Q: What does r²SCAN give for Mn2PdPt5 (Pbam)?
A: The ρ × λ (worst axis) is 9.61 ×10⁻¹⁶ Ω m² and the transport spin polarization Pt is 19 %.

Q: What does r²SCAN give for ThCu6 (Pnma)?
A: The ρ × λ (worst axis) is 19.3 ×10⁻¹⁶ Ω m².

Q: What does r²SCAN give for FeCo6Zn (P-6m2)?
A: The ρ × λ (worst axis) is 10.8 ×10⁻¹⁶ Ω m² and the transport spin polarization Pt is 73 %.

Task: estimate the r²SCAN result for ordered Hf0.5Zr0.5NbGe (I4mm).
Answer: ρ × λ (worst axis) 18.7 ×10⁻¹⁶ Ω m²